Calculated properties

With DFT-PBEsol, we obtain for Ca2CdTe2S (Immm) a v_t (polycrystal) of 2.261 km s⁻¹ and a θ_D from the mean sound velocity of 248.8 K.
With DFT-HSE06, we obtain for La4N3 (Pm-3m) (on the lattice of Y4N3) a theoretical bandgap energy of 0.00 eV.
With revTPSS, we obtain for ordered Ga0.5Al0.5N (P4/nmm) (+0.8% biaxial strain parallel to (001)) a volume of 9.0 Å³ per atom.
With MACE-MPA-0 (machine-learned potential), we obtain for Nb4AuC2S (P-6m2) a volume of 14.6 Å³ per atom.